DFT results

EAM (force field) gives tetragonal Fe4Co3Pt (P4/mmm, #123) (remark: doubtful: it relaxed to a cell whose proportions differ from the given one's by over 8%) an elastic constant C44 of 134.2 GPa.

r2SCAN+rVV10 predicts that hexagonal Cu2PBr (P-6m2, #187) has a theoretical band gap of 0.00 eV.

DFT-PBE gives tetragonal Hf4ZnSi (I422, #97) (+2% uniaxial strain along [110], other dimensions held) a density of states within about 0.2 eV of the Fermi level of 1.038 states/eV per atom, an energy relative to the unstrained cell of 4.524 meV/atom and a uniaxial stress, positive in tension of 3.821 GPa.

CHGNet 0.3.0+D3(BJ) (machine-learned potential) gives zinc blende CuCl (+0.75% biaxial strain in the (110) plane) an energy relative to the unstrained cell of 0.645 meV/atom and a mean in-plane stress, positive in tension of 0.641 GPa.

optB86b-vdW gives PdNiSi2 (Pmn21) (+1% uniaxial strain along [001]) (remark: doubtful: the average over energy may be far from the value at the Fermi level itself, and can even change the other way) a density of states within about 0.2 eV of the Fermi level of 0.297 states/eV per atom.

DFT-PBEsol predicts that tetragonal LaYTi2O6 (P4/mmm, #123) has a density of 5.993 g/cm³, a mean distance to the nearest neighbour of 2.088 Å, a lattice constant a of 3.875 Å, a lattice constant c of 7.740 Å and a mean distance from the Ti site to its 6 nearest neighbours of 1.937 Å.

rev-vdW-DF2 gives tetragonal ZnSnO2 (P4mm, #99) a volume of 16.2 Å³/atom.

SevenNet-l3i5 (machine-learned potential) gives Li2NbAsO6 (R3) a volume of 10.8 Å³/atom.